Calculated properties

## PrScPt4 [F-43m]
DFT (r2SCAN) results
bulk modulus K: 169 GPa

## WSe<sub>2</sub> (tungsten(IV) selenide) [R3m, No. 160], (11-20)-oriented surface
r²SCAN+rVV10 results
surface energy γ: 1.52 J/m^2